DFT results

wurtzite AlN with La on 8.33% of the cation sites, with the dopants confined to every second basal plane, stress-free, Al44La4N48 cell, uniform polarization reversal through the layered hexagonal structure
functional: r²SCAN+rVV10
mean anion–cation relative displacement: 1.210 angstrom
effective charge of an anion over its travel: -2.95 e

gaseous MoI3⁻, quintet, anion of: molybdenum triiodide
functional: ωB97X-D3(BJ)
min. Mo-I distance (centre to ligand): 2.646 angstrom
longest center-to-ligand Mo–I distance: 2.687 angstrom
smallest iodine–molybdenum–iodine angle: 106 °
∠(I–Mo–I)_max: 147 °

missing O atom near the interface of amorphous SiO2 with amorphous InGaZnO4, atomistic model 2, 1.3 Å into the amorphous InGaZnO4 from interface 2, at a site bonded to 2 In + 1 Zn, Fermi level at the VBM of amorphous InGaZnO4, against O2 molecules
functional: HISS
remark: one site in one model; a lower structure may be missing; not checked against measurements
formation energy of the defect with charge q = +2: -3.02 eV

wurtzite AlN with Ca on 12.5% of the cation sites and Hf on 12.5% of the cation sites, stress-free, one quasi-random Al36Ca6Hf6N48 cell, single domain
functional: r²SCAN+rVV10
remark: not checked against measurements
C11: 301 GPa
C12: 140 GPa
C13: 118 GPa
C33: 243 GPa
C44: 94 GPa

free-standing (011) slab of monoclinic (P21/c) ZrO2 with 8 cation layers, with 3 HCl taken up on each face per 38 Å² cell
functional: r²SCAN+rVV10
remark: the same calculation in HSE06 missed its lab check; sensitive to the arrangement of H; the k-mesh can miss a band edge
IP (bulk VBM, average of both sides): 8.02 eV

gas-phase ion-pair formation e⁻ + AlMe(NMe2) → AlMe⁺ + NMe2⁻ + e⁻
functional: B2GP-PLYP-D3(BJ)//ωB97X-D3(BJ)
remark: not checked against measurements
thermochemical reaction threshold ΔE(0 K): 9.65 eV

Ru(0001), with a quarter layer of O in hcp hollows (2×2), surface Ru atom (bonded to 9 Ru, and to Cl of the adsorbate; 1.2 Å below the adsorbate-free surface's top heavy atom; one of 3 alike) beside reacted GeCl4 (split into Cl2Ge (on O and Ru) and 2 × Cl (on Ru)), coverage 0.99 per nm²
functional: r²SCAN on r²SCAN+rVV10 geometries
remark: other products may be lower
Bader atomic charge q(Ru) in the electronic ground state: 0.12 e
final-state Bader charge of Ru, including the core-hole charge: -0.17 e
range (max − min) of Ru 3d5/2 shifts over like atoms in the initial-state approximation: 0.15 eV

the gas-phase reaction YBr2 → YBr + Br
functional: a collision-limit estimate on r²SCAN-D4//PBE0-D3(BJ)
remark: not checked against measurements
upper-bound log10 k(p→∞) at 200 °C, with k in s⁻¹: -33.4
upper-bound log10 k(p→∞) at 300 °C, with k in s⁻¹: -24.9
upper-bound log10 k(p→∞) at 400 °C, with k in s⁻¹: -19.0

bare NiSi(010), in the setting Pnma, whose b is the shortest axis, surface Si atom (bonded to 4 Ni and Si, and to F and W of the adsorbate; 0.2 Å above the adsorbate-free surface's top heavy atom) beside intact adsorbed WF6, coverage 0.89 per nm²
functional: r²SCAN on r²SCAN+rVV10 geometries
remark: the thin slab distorts; the surface is metastable, as it has a lower form; partly dissociated, with a bond stretched by over 18%; at best metastable, as a reacted form is lower
Bader atomic charge q(Si) in the electronic ground state: 0.71 e
final-state Bader charge of Si, including the core-hole charge: -0.01 e

gas-phase reaction SiI3OCH(CH3)2 → CH3CHCH2 + SiI3OH
functional: ωB97M(2)//PBE0-D3(BJ)
remark: not checked against measurements
reaction enthalpy Δ_rH at T = 298 K: 76.2 kJ mol⁻¹

free-standing HfO2 slab (parent phase: non-polar orthorhombic Pbcn, orientation: (111), cation layers: 8), indexed on a 4.9 × 5.7 × 5.2 Å cell, bare
functional: r²SCAN+rVV10
remark: this method missed its lab check
bulk-referenced out-of-plane strain between cation planes 1 and 2 (labeled from the surface, two-face average): -0.2 %
bulk-referenced out-of-plane strain between cation planes 2 and 3 (labeled from the surface, two-face average): 0.2 %
bulk-referenced out-of-plane strain between cation planes 3 and 4 (labeled from the surface, two-face average): 0.0 %
bulk-referenced out-of-plane strain between cation planes 4 and 5 (labeled from the surface, two-face average): 0.1 %

an isolated pair of neutral Cr and Zr atoms, lowest electronic state found, relative to the separate atoms
functional: scalar-relativistic r²SCAN
remark: not checked against measurements; r2SCAN's free Zr atom has a configuration that isn't the lowest in CCSD(T)
pair potential V(r) at r = 1.5 Å: 5.027 eV
pair potential V(r) at r = 1.6 Å: 1.868 eV
pair potential V(r) at r = 1.8 Å: -0.518 eV
pair potential V(r) at r = 2 Å: -1.081 eV

N(CH3)2 adsorbed on N/Ti-terminated TiN(100)
functional: rev-vdW-DF2
d(N_ads–Ti_surf), shortest: 1.97 angstrom
max. C-H bond length (adsorbate): 1.11 angstrom
C–N bond length in the adsorbate: 1.44 angstrom

F⁻-induced Si–Ge bond scission in the SiGe model cluster SiH(GeH3)F-GeH3 in water, 3 further explicit waters, etchant at 1 mol/L, associative path
functional: ωB97M-V/C-PCM//B3LYP-D4
remark: this method missed its lab check; the change with temperature is unreliable; ωB97M-V's barriers for Ge and SiGe are far above those from measured etch rates
log10 of the per-bond transition state theory rate in s⁻¹ at 80 °C in 1 M etchant: 5.4

reaction ScHCl2⁺(g, rearranged) → ScHCl⁺(g) + Cl(g)
functional: ωB97M-V//ωB97X-D3(BJ)
remark: not checked against measurements
0 K dissociation energy: 2.99 eV

an isolated pair of neutral He and Ga atoms, lowest electronic state found, relative to the separate atoms
functional: scalar-relativistic PBE0
remark: not checked against measurements
pair potential V(r) at r = 0.3 Å: 523.4 eV
pair potential V(r) at r = 0.35 Å: 356.8 eV
pair potential V(r) at r = 0.4 Å: 254.2 eV
pair potential V(r) at r = 0.45 Å: 187.8 eV
pair potential V(r) at r = 0.5 Å: 142.6 eV
pair potential V(r) at r = 0.6 Å: 85.64 eV